{"compound": "Rb3KCu2P2", "space_group": "Pm", "method": "r2SCAN+D3(BJ)-ATM", "theoretical largest spacing between adjacent energy levels near the Fermi level [eV]": 1.301, "theoretical energy separation between the highest filled and lowest empty states [eV]": 1.301}
{"compound": "hexagonal Mg₃PdAl₃Ge₂ (101̄0) surface", "space_group": "P6̄2m, #189", "system": "11.7 Å thick", "method": "GGA-PBEsol", "N(E) within ~0.2 eV of E_F [states/eV per atom]": 0.309}
{"compound": "trigonal YHBrI", "space_group": "P3̄m1, #164", "system": "two-dimensional crystal, 3-layer slab", "method": "LDA", "electron band mass [m₀]": 1.16}
{"compound": "orthorhombic K₂PtI₃Br", "space_group": "Amm2, #38", "method": "LDA", "theoretical bandgap energy [eV]": 1.0}
{"compound": "triclinic HgI₂Cl", "space_group": "P1, #1", "system": "Se_{I} (site 3 of 4), site fraction 1/16", "method": "PET-OMat-S+D3(BJ) (machine-learned potential)", "ΔE_sub [eV]": 1.3}
{"compound": "tetragonal Hf₃Ge₂", "space_group": "P4/mbm, #127", "method": "GGA-PBEsol", "N(E) within ~0.2 eV of E_F [states/eV per atom]": 0.696}
{"compound": "chromium aluminium carbide MAX phase", "space_group": "P6₃/mmc, #194", "system": "Ir_{Al}, site fraction 1/8", "method": "OFR2", "N(E) within ~0.4 eV of E_F [states/eV per atom]": 0.740, "spin polarization near the Fermi level [%]": 9.82, "total spin magnetic moment of the cell [μ_B]": 12.58, "maximum site-projected spin moment [μ_B]": 1.041}
{"compound": "tetragonal Ag₈P", "space_group": "I4/mmm, #139", "system": "neutral Pᵢ, 27-atom host supercell", "method": "r²SCAN", "N(E) within ~0.4 eV of E_F [states/eV per atom]": 0.255}
{"compound": "MnAl6", "space_group": "Cmcm", "system": "Cr substituting for Mn, 1 in 4", "method": "r²SCAN", "ΔE_sub [eV]": 0.6}
{"compound": "rhombohedral Mg₂InN (112̄0) surface", "space_group": "R3̄m, #166", "system": "6.4 Å thick", "method": "r²SCAN", "γ_surf [J m⁻²]": 1.2}
{"compound": "Zr2CrIr2CuAl2", "space_group": "P-4m2", "system": "Pt substituting for Ir (site 2 of 2), 1 in 8", "method": "GGA-PBEsol", "ΔE_sub [eV]": -0.2}
{"compound": "Hf4NO", "space_group": "P21/c", "system": "(001) surface, 14.0 Å film", "method": "HSE", "remark": "doubtful: it includes the strain energy of another functional's geometry", "γ_surf [J m⁻²]": 2.7}